At the PBE level, the (10-11) surface plane of AuCaAs in P6_3/mmc, no. 194 shows a work function of 3.2 eV.
According to r2SCAN+rVV10, against HSE06's band edges, As on the Se site in yttrium(III) selenide in Fddd, no. 70 has a defect's deepest level, from the nearer band edge of 0.89 eV and a dopant's acceptor level above the valence-band top of 0.89 eV.
According to r²SCAN, SmCo2Si2 in I4/mmm has a density of 7.23 g/cm³, an energy above competing phases of -85 meV/atom and a states at Fermi level of 0.47 per eV per atom.
At the r2SCAN+rVV10 level, the (010) surface plane of cerium diphosphide in P2_1/c, no. 14 shows a work function of 3.7 eV.
At the r²SCAN level, CoTbGe3 in Cmmm, no. 65 shows a volume of 18 Å³/atom.
At the r2SCAN+rVV10, averaged at 300 K level, PbMgF6 in R-3 shows a mean hole mass of 7.01 mₑ.
According to r²SCAN, Cu2Ga2Al in P-3m1 has a volume of 15 Å³/atom.
According to r²SCAN, interstitial H in Pd2TbP2 in I4/mmm, no. 139 (remark: 4f moments left out) has a binding energy of one added H atom of -1.02 eV, a volume that one added H atom takes up of 10.0 Å³ and a change of the cell's net moment with one H atom added of 0.00 μB.
According to r²SCAN, Pt3CoSb8 in R-3, no. 148 has a formation energy of -0.4 eV/atom.
According to r²SCAN, PtNiSi in P-62m, no. 189 has a density of 12.40 g/cm³, an energy above competing phases of 31 meV/atom, a cohesive energy of 5.61 eV/atom and a states at Fermi level of 0.24 per eV per atom.
At the PBEsol level, the 3C-SiC(111) Si face with a mixed CN/As (2:1) termination at a strain of −3% shows a grafting energy of 0.569 eV per site.
According to PBE, Ni4YCa in F-43m, no. 216 has a volume of 15 Å³/atom.
According to r2SCAN+rVV10, the (11-20) surface of NiPo in P63/mmc (no spin) has a work function of 4.3 eV.
According to r²SCAN, Ba3(AsO4)2 in R-3m has a net magnetic moment of 0.0 μB/atom.
At the r²SCAN level, Cd2Ni9B9 in Cmcm, no. 63 shows a formation energy of -0.2 eV/atom.
According to r²SCAN, BiPdAcSb in P4/nmm, no. 129 has a formation energy of -0.9 eV/atom.
According to PBE, CsCl-type IrHf has a formation energy of -0.8 eV/atom. When IrHf (phase not stated) is measured, the formation enthalpy is -196.1 kJ/mol (crystal structure not reported).
At the DFT code (PBE) level, Os3Ir on the Ru(0001) substrate at a temperature of 300 °C and a pressure of 100 Pa shows a lowest exchange energy with the second layer of -0.25 eV, a barrier of O + H of 1.66 eV, a barrier of OH + H of 0.72 eV and a log10 of the cleaning time in seconds of 1.92.
According to PBEsol, ⅔ P + ⅓ CN on Ge(111) has a grafting energy of 0.569 eV per site.
At the DD-r2SCANH with spin-orbit coupling level, NbBrCl in F-43m, no. 216 shows a computed band gap of 2.7 eV.
According to PBEsol, SnCdPt2NdLaGe2 in Immm, no. 71 (remark: 4f levels left out) has a computed band gap of 0.0 eV.
According to VASP (PBEsol), CdTe:P ([P] = 10^18 cm⁻³, growth temperature 900 °C, anion share 0.25) has a log10 of the holes per cm³ of 17.87, an acceptor level of 0.0498 eV, a log10 of the compensating charge per cm³ of 15.88 and a supersaturation of -0.519 eV.
According to a learned potential, Ta2Ba5O10 in C2, no. 5 has a height above the crystal of the lowest other structure that a search finds, as a learned potential alone relaxes both of -2 meV per atom.
According to HSE06, GaScO3 in P6_3cm, no. 185 has a computed band gap of 5.0 eV.